Calculated properties

1. rhombohedral In$_{4}$GaAsP$_{4}$ (R3m): DFT (PBEsol) stiffness matrix element C44 28.83 GPa, ν (Hill average) 0.288, Vickers hardness H$_{V}$ from an empirical formula 4.938 GPa, polycrystalline longitudinal sound velocity 4.751 km s⁻¹, transverse wave speed c$_{T}$ in a polycrystalline solid 2.594 km s⁻¹, elastic Debye temperature θ$_{D}$ 295.1 K
2. cubic IrNi (Pm$\bar{3}$m): HSE06 hybrid DFT (remark: doubtful: a missing or small moment may come from starting with too little spin, or none) stiffness matrix element C44 243.2 GPa